| compound | symmetry | functional | remark | result |
|---|---|---|---|---|
| magnesium palladium zinc germanide (MgPd₄Zn₂Ge) | P4/mmm | r2SCAN | metallic, and in good metals electrons carry most of the heat | bulk over shear modulus 4.69; longitudinal sound speed 4.40 km/s; transverse sound speed 1.79 km/s; mean sound speed 2.03 km/s; Debye temperature 247 K; minimum lattice thermal conductivity 0.74 W/(m K) |
| bismuth magnesium gold telluride (BiMgAuTe₃) | P2₁/m | r2SCAN+rVV10 | - | bulk modulus 35 GPa |
| ScHfAg2Sn2 | P3m1 | r2SCAN | metallic, and in good metals electrons carry most of the heat | bulk over shear modulus 2.12; longitudinal sound speed 4.10 km/s; transverse sound speed 2.21 km/s; mean sound speed 2.47 km/s; Debye temperature 267 K; minimum lattice thermal conductivity 0.63 W/(m K) |
| intermetallic Zr₂Cr₃Fe | Amm2 | r2SCAN | - | nearest neighbours (Cr–Fe) 2.49 Å; nearest neighbours (Cr–Cr) 2.50 Å; nearest neighbours (Zr–Fe) 2.90 Å; nearest neighbours (Zr–Cr) 2.93 Å |
| NbFr₅O₄F₂ | Amm2 | r2SCAN+rVV10 | - | energy of formation -2.49 eV/atom |
| intermetallic YZn₂In | Pmma | r2SCAN | - | unscreened plasma energy of free electrons 3.72 eV; least unscreened plasma energy over polarisations 3.37 eV; lowest plasmon 12.68 eV; plasmonic quality −ε1/ε2 at 633 nm 0.10; sunlight absorbed by an opaque piece 38 %; daylight through a 10 nm film 17 % |
| magnesium hexafluorogermanate (MgGeF₆) | R3̄ | HSE06 | - | calculated band gap 8.73 eV |
| Te2SeO7 | Pmn21 | r2SCAN+rVV10 shifted to the HSE06 gap | - | onset of direct absorption at 1 per μm 4.72 eV; calculated onset above band gap 0.17 eV; onset of direct absorption at 10 per μm 4.97 eV; direct absorption at 589 nm 0.00 per μm; efficiency of an ideal solar cell 0.5 μm thick by direct absorption 0.0 % |
| C8H2O3Cl2 | C2/c | r2SCAN+rVV10 | - | nearest neighbours (C–H) 1.08 Å; nearest neighbours (C–O) 1.20 Å; nearest neighbours (C–C) 1.38 Å; nearest neighbours (C–Cl) 1.71 Å |
| intermetallic Sc₂ZnGa₅ | Pbam | r2SCAN | - | resistivity times mean free path along worst axis 15.6 ×10⁻¹⁶ Ω m² |
| lithium thallium indium iodide (LiTlInI₃) | P2₁/m | r2SCAN+rVV10 | - | electrons per atom (filled shells, I 5p) 5.4; band centre from the valence band top (filled shells, I 5p) -2.14 eV |
| intermetallic VMo₅ | Cmmm | r2SCAN | - | permittivity at 633 nm (ε1) -1.2; permittivity at 633 nm (ε2) 29 |
| intermetallic YMg₂Au₈ | C2/m | r2SCAN | - | mean Bader basin volume (Y) 13.4 Å³; mean Bader basin volume (Mg) 5.6 Å³; mean Bader basin volume (Au) 22.0 Å³ |
| MgGe₂VO₆ | P2₁/c | r2SCAN+U | - | mean Bader charge (Mg) 1.77 e; mean Bader charge (Ge) 2.46 e; mean Bader charge (V) 1.56 e; mean Bader charge (O) -1.37 e |
| intermetallic Ca₃Rh₄Ga₂ | C2/m | r2SCAN | - | interband ε2 (0.5 eV) 56; interband ε2 (0.75 eV) 29; interband ε2 (1 eV) 26; interband ε2 (1.25 eV) 23; interband ε2 (1.5 eV) 22; interband ε2 (2 eV) 16 |
| Sn₂Na₄Si₃O₁₂ | R3̄c | r2SCAN | - | electrons per atom (filled shells, Sn 5s) 0.6; band centre from the valence band top (filled shells, Sn 5s) -7.32 eV; electrons per atom (filled shells, Sn 5p) 0.9; band centre from the valence band top (filled shells, Sn 5p) -4.65 eV; electrons per atom (filled shells, Si 3p) 0.9; band centre from the valence band top (filled shells, Si 3p) -3.81 eV |
| Sc4SBr6 | Pbam | r2SCAN+rVV10 | - | volume 27.1 Å³/atom |
| NbCr2Ni9 | P4/mmm | r2SCAN | - | energy of formation -0.07 eV/atom |
| AgPSe | Pnma | r2SCAN | - | mean Bader basin volume (Ag) 22.4 Å³; mean Bader basin volume (P) 18.9 Å³; mean Bader basin volume (Se) 27.1 Å³ |
| rubidium magnesium plutonium chloride (Rb₃Mg₂PuCl₉) | P3̄m1 | r2SCAN+rVV10 | - | magnetisation 0.17 T |
| intermetallic LaCuSn₂ | Cmcm | r2SCAN | - | absorption of a small sphere in water (400 to 700 nm) 15 μm²/μm³; absorption of a small sphere in water (700 to 1350 nm) 4.8 μm²/μm³ |
| strontium calcium zinc silicide (SrCaZn₂Si₂) | P3̄m1 | r2SCAN | - | calculated band gap 0.00 eV |
| cesium barium iron fluoride (CsBaFe₃F₁₂) | C2/c | r2SCAN+U | - | Curie Weiss temperature -308 K |
| ScNbRu2 | P4/mmm | r2SCAN | - | interband ε2 (3 eV) 27; interband ε2 (5 eV) 15 |